Calculated properties

| crystal | symmetry | method | result |
|---|---|---|---|
| ScBiS3 | R3c | r2SCAN+rVV10 | ΔEf -1.30 eV per atom |
| Ti2InN | P63/mmc | phonons alone in r2SCAN, at 300 K | electronic mean free path ℓ at T = 300 K 6.5 nm; intrinsic (phonon-limited) resistivity ρ at 300 K 33.76 μΩ cm |